Within TASK, C on Si's site with added H near the interface of SiO2 on the polar faces of 4H-SiC (1.4 Å into the 4H-SiC from interface 2, the C face, (000-1), of 4H-SiC against SiO2) (remark: one site in one model; shallow levels aren't counted; includes a wider rearrangement of the stack; its depth differs with its charge) is found to have a thermodynamically stable charge state with EF at the 4H-SiC valence band maximum of 3 e and a defect charge state with the Fermi level at the conduction band edge of 4H-SiC of -1 e.